{"compound": "gaseous GeH3(OH)", "system": "name: hydroxygermane", "method": "ωB97M-V//ωB97X-D3(BJ)", "change in cation energy upon geometry optimization from the neutral structure [eV]": -0.36}